With PBEsol, we obtain for a Mg atom occupying an In lattice site in trigonal InSc2N3 (space group P-3m1) (1 in 8) a substitutional energy of -1.34 eV. Calculations on a Cu atom occupying a Ni lattice site in fluorite-type nickel disilicide (1 in 8) with PBEsol yield a substitutional energy of 1.86 eV. Calculations on a Mn atom occupying a Fe lattice site (12-fold site) in tetragonal diiron arsenide (space group P4/nmm) (1 in 16) with r2SCAN (remark: doubtful: it includes the strain energy of another functional's geometry) yield a substitutional energy of -0.24 eV. Calculations on a Pb atom occupying a Sr lattice site in tetragonal Ti2CaSrO6 (space group I-42m) (1 in 4) with r2SCAN yield a substitutional energy of 4.72 eV. Calculations on Pb substituting for Sb (next to 6 Se) in GeSb2Se2Te2 (space group R3m) (1 in 8) with LDA (remark: doubtful: it includes the strain energy of another functional's geometry) yield a substitutional energy of -0.57 eV. Calculations on Sn substituting for Al (site 1 of 5) in Ga2Al5As5Sb2 (space group Cm) (1 in 15) with PBEsol (remark: doubtful) yield a substitutional energy of 1.30 eV. With SevenNet-0 (machine-learned potential), we obtain for a N atom occupying an O lattice site (4-fold site) in monoclinic hafnium(IV) oxide (1 in 16) a substitutional energy of 5.22 eV. With PBE, we obtain for a Si atom occupying a Sb lattice site in CuPt-ordered In2AsSb (1 in 7) a substitutional energy of 1.02 eV.